First-principles data

When a two-dimensional crystal of GeS (strained +2% along both in-plane axes) is calculated with HSE06@PBE, the electron affinity is 3.0 eV. When a two-dimensional crystal of Sb2Se3 (strained -2% along both in-plane axes) is calculated with MS2, the electron affinity is 4.3 eV. We ran r2SCAN+D4 on a two-dimensional crystal of InGaS2 (remark: doubtful) and found that its electron affinity is 4.4 eV. We ran DFT-PBE on a two-dimensional crystal of Y2Ge2S5 and found that its electron affinity is 5.6 eV. When a two-dimensional crystal of SnO (uniaxial strain of +2.4% in the sheet plane, transverse to the shortest primitive vector, no Poisson relaxation) is calculated with RPBE, the electron affinity is 2.4 eV. We ran optB88-vdW on a two-dimensional crystal of In2Sb2STe5 (remark: doubtful) and found that its electron affinity is 5.1 eV. We ran hybrid DFT (HSE06) on a two-dimensional crystal of WMoS4 and found that its electron affinity is 4.0 eV. We ran HSE03 on a two-dimensional crystal of MoS2 (lattice parameters set to MoSe2 values) and found that its electron affinity is 4.8 eV.